First-principles data

| compound | symmetry | system | theory | remark | result |
|---|---|---|---|---|---|
| ordered In0.25Al0.75P | No. 7 | neutral Al on the In site (Al_In), periodic cell with 32 atoms | HSE06 | - | average nearest-neighbor outward relaxation at the defect site -0.133 angstrom; largest displacement magnitude among host-lattice atoms 0.149 angstrom |
| Pb2NaRbSbAs | No. 8 | - | r²SCAN-L | doubtful: it includes the strain energy of another functional's geometry | E_form -0.37 eV per atom |